{"compound": "fluorinated monoclinic HfO2(-111) surface (18.3 F/nm²)", "system": "surface Hf atom (bonded to 4 F and O, and to 2 O of the adsorbate; 0.3 Å above the adsorbate-free surface's top heavy atom) beside intact adsorbed Si(OEt)4, 0.76 nm⁻² coverage", "method": "r²SCAN ΔSCF on r²SCAN+rVV10 geometries", "remark": "its lab check passed, but had no case like this; the surface is metastable, as it has a lower form; its calibration, in a metal, may not carry over; a bond of the surface opens; less sure for a transition metal in a compound", "binding energy E_b of the hafnium 4f7/2 level with respect to the vacuum level of the surface without adsorbates (calibrated to one measured line) [eV]": 24.65}